vapor-phase Co(CO)2(NO)(PH3) splitting into neutral Co(CO)(NO)(PH3) and CO fragments / PBE0-D3(BJ)//ωB97X-D3(BJ) (remark: not checked against measurements) / 0 K bond dissociation energy: 1.50 eV
homolytic cleavage of the O–F bond in gaseous OF / ωB97M-V//ωB97X-D3(BJ) (remark: not checked against measurements) / 0 K bond dissociation energy: 2.29 eV
vapor-phase SiCl2(NH2) splitting into neutral SiCl2 and NH2 fragments / CCSD(T)//ωB97X-D3(BJ) (remark: not checked against measurements) / 0 K bond dissociation energy: 2.72 eV
gas-phase dissociation Hf(NEtMe)4 → Hf(NEtMe)3 + NEtMe / PBE0-D3(BJ)//ωB97X-D3(BJ) (remark: not checked against measurements) / 0 K bond dissociation energy: 3.94 eV
the gas-phase dissociation SnMe2I2 → SnMe2I + I / r2SCAN-D4//ωB97X-D3(BJ) (remark: not checked against measurements) / 0 K bond dissociation energy: 2.74 eV
gas-phase dissociation Fe(CO)3(SMe2) → Fe(CO)3 + Me2S / r2SCAN-D4//ωB97X-D3(BJ) (remark: not checked against measurements; a ground state's spin is unsure) / 0 K bond dissociation energy: 1.41 eV
the gas-phase dissociation SiF(NCO) → Si(NCO) + F / CCSD(T)//ωB97X-D3(BJ) (remark: not checked against measurements) / 0 K bond dissociation energy: 6.35 eV
gas-phase dissociation SiMe3(CH2Ph) → SiMe2(CH2Ph) + CH3 / r2SCAN-D4//ωB97X-D3(BJ) (remark: not checked against measurements) / 0 K bond dissociation energy: 3.60 eV
gas-phase dissociation Hhfac → CF3C(OH)CHCO + CF3, parent molecule: hexafluoroacetylacetone (enol) / PBE0-D3(BJ)//ωB97X-D3(BJ) (remark: not checked against measurements) / 0 K bond dissociation energy: 3.62 eV
splitting of a free OsCl4 molecule into neutral OsCl3 and Cl fragments / r2SCAN-D4//ωB97X-D3(BJ) (remark: not checked against measurements; a ground state's spin is unsure) / 0 K bond dissociation energy: 3.02 eV
gas-phase dissociation ZrCpMe → ZrMe + Cp / CCSD(T)//ωB97X-D3(BJ) (remark: not checked against measurements; a ground state's spin is unsure; spin-contaminated) / 0 K bond dissociation energy: 4.61 eV
the gas-phase dissociation CoClBr2 → CoBr2 + Cl / B2GP-PLYP-D3(BJ)//ωB97X-D3(BJ) (remark: not checked against measurements) / 0 K bond dissociation energy: 1.78 eV